Computed values

1. hydrogen interstitial (H_i) in low-density amorphous InGaZnO$_{4}$, density 5.53 g/cc, number of atoms: 168, sample index: 4, Fermi level: CBM, reference: ½H$_{2}$: HSE06 (remark: a learned potential made the glass; not checked against measurements) lowest formation energy over sites at charge -1, considering only hydride configurations at -1 0.44 eV